[HSE06 on r2SCAN geometries] amorphous In-Ga-Zn oxide (In:Ga:Zn = 3:1:2), O atom (bonded to 3 In and 1 Zn at 1.99 to 2.39 Å), defect-free, quenched sample 6 (remark: such values missed their lab check; a learned potential made the glass): oxygen-17 quadrupolar coupling C_Q = -1.87 MHz
[scalar-relativistic CCSD(T)] neon–iodine neutral-atom pair in isolation, lowest electronic state found, head-on collision, vs. center-of-mass energy (remark: not checked against measurements): r_min at 1 eV = 2.235 Å, r_min at 3 eV = 1.915 Å, r_min at 10 eV = 1.555 Å, r_min at 30 eV = 1.255 Å, r_min at 100 eV = 0.981 Å, r_min at 300 eV = 0.746 Å